Relaxed structures from a DFT study of TiCpCl3 adsorbed on N/Ti-terminated TiN(100)

They can include metastable forms and reference structures, such as a clean host or a free molecule. Learned potentials proposed many of the starting structures, and made any amorphous part.

A slab (C5Cl3H5N48Ti49), relaxed in rev-vdW-DF2 with the first 48 atoms held:
110
Lattice="10.7848 0 0 -4.148 9.9552 0 0 0 25" pbc="T T F"
N 0.01 0 6
Ti 2.084 0.415 6
N 4.158 0.83 6
Ti 6.232 1.244 6
N 8.306 1.659 6
Ti -0.405 2.074 6
N 1.669 2.489 6
Ti 3.743 2.904 6
N 5.817 3.318 6
Ti 7.891 3.733 6
N -0.82 4.148 6
Ti 1.254 4.563 6
N 3.328 4.978 6
Ti 5.402 5.392 6
N 7.476 5.807 6
Ti -1.234 6.222 6
N 0.84 6.637 6
Ti 2.914 7.052 6
N 4.988 7.466 6
Ti 7.062 7.881 6
N -1.649 8.296 6
Ti 0.425 8.711 6
N 2.499 9.126 6
Ti 4.573 9.54 6
Ti 0.01 0 8.115
N 2.084 0.415 8.115
Ti 4.158 0.83 8.115
N 6.232 1.244 8.115
Ti 8.306 1.659 8.115
N -0.405 2.074 8.115
Ti 1.669 2.489 8.115
N 3.743 2.904 8.115
Ti 5.817 3.318 8.115
N 7.891 3.733 8.115
Ti -0.82 4.148 8.115
N 1.254 4.563 8.115
Ti 3.328 4.978 8.115
N 5.402 5.392 8.115
Ti 7.476 5.807 8.115
N -1.234 6.222 8.115
Ti 0.84 6.637 8.115
N 2.914 7.052 8.115
Ti 4.988 7.466 8.115
N 7.062 7.881 8.115
Ti -1.649 8.296 8.115
N 0.425 8.711 8.115
Ti 2.499 9.126 8.115
N 4.573 9.54 8.115
Ti 2.062 0.405 10.21
N 4.16 0.829 10.237
Ti 6.271 1.223 10.215
Ti -0.426 2.044 10.215
N 1.666 2.486 10.236
Ti 3.75 2.9 10.211
N 5.82 3.313 10.237
Ti 7.894 3.706 10.217
N -0.818 4.143 10.238
Ti 1.255 4.561 10.213
N 3.327 4.979 10.235
Ti 5.401 5.405 10.216
N 7.477 5.806 10.236
Ti -1.239 6.227 10.208
N 0.842 6.635 10.238
Ti 2.926 7.075 10.232
Ti 7.033 7.905 10.229
N -1.651 8.296 10.237
Ti 0.447 8.714 10.211
N 8.31 1.649 10.275
N 4.984 7.479 10.278
N 2.51 9.127 10.267
N 6.635 9.952 10.267
Ti 4.572 9.547 10.421
Ti 4.15 0.84 12.219
Ti 1.676 2.498 12.224
Ti 5.81 3.314 12.22
Ti -0.809 4.153 12.224
Ti 3.309 4.956 12.22
Ti 7.501 5.8 12.216
Ti 0.834 6.622 12.226
Ti -1.642 8.288 12.219
N 2.119 0.419 12.312
N 6.218 1.266 12.304
N -0.397 2.103 12.305
N 7.889 3.758 12.336
N 5.407 5.366 12.346
Ti 4.997 7.404 12.334
N 0.392 8.7 12.315
Ti 0.066 0.021 12.38
Ti 8.302 1.697 12.407
N 3.744 2.9 12.376
N 1.253 4.558 12.38
N -1.232 6.218 12.376
N 2.897 7.022 12.375
N 7.085 7.861 12.371
Ti 2.439 9.12 12.379
N 4.576 9.527 12.538
H 5.238 6.24 14.352
Ti 4.606 9.395 14.636
Cl 0.298 0.441 14.769
Cl 2.07 9.419 14.771
Cl 8.27 1.854 14.889
C 5.075 7.057 15.06
H 2.879 6.945 15.443
H 7.145 7.801 15.439
C 3.848 7.349 15.711
C 6.094 7.8 15.709
C 4.11 8.281 16.748
C 5.495 8.559 16.747
H 3.365 8.734 17.397
H 6.008 9.264 17.395
